Calculated properties

HSE06 hybrid DFT run on A-type lanthanum(III) oxide, defect pair of an Al-for-La substitution and an Al-for-La substitution (Al(La)–Al(La)), charge +1, spin 1/2, about C1 symmetry, nucleus: La with 7 O at 2.35 to 2.88 Å, 2.75 Å from the atom with the most spin, mean of 2 alike (remark: the isotropic part lacks core polarization) finished: smallest-magnitude principal value of the ¹³⁹La hyperfine tensor = -12.8 MHz, intermediate-magnitude principal value of the ¹³⁹La hyperfine tensor = -14.3 MHz, largest-magnitude principal value of the ¹³⁹La hyperfine tensor = -16.6 MHz
HSE06 hybrid DFT run on HfZrO4 (HZO) (Pc, No. 7), defect pair of a La-for-Hf substitution and a W-for-Hf substitution (La(Hf)–W(Hf)), polar orthorhombic phase, Hf and Zr in alternate (001) planes, charge -1, spin 1, about C1 symmetry, nucleus: La with 8 O at 2.23 to 2.92 Å, part of the defect, 3.68 Å from the atom with the most spin (remark: hardly checked against measurements for such a metal; the isotropic part lacks core polarization) finished: smallest-magnitude principal value of the ¹³⁹La hyperfine tensor = 0.18 MHz, intermediate-magnitude principal value of the ¹³⁹La hyperfine tensor = 1.06 MHz, largest-magnitude principal value of the ¹³⁹La hyperfine tensor = 2.42 MHz
HSE06 hybrid DFT run on alpha-aluminium oxide (R-3c, No. 167), defect pair of a La-for-Al substitution and an Y-for-Al substitution (La(Al)–Y(Al)), charge +1, spin 1/2, about C1 symmetry, nucleus: La with 10 O at 2.15 to 3.01 Å, part of the defect, 4.1 Å from the atom with the most spin (remark: the isotropic part lacks core polarization) finished: smallest-magnitude principal value of the ¹³⁹La hyperfine tensor = -3.18 MHz, intermediate-magnitude principal value of the ¹³⁹La hyperfine tensor = -3.78 MHz, largest-magnitude principal value of the ¹³⁹La hyperfine tensor = 161 MHz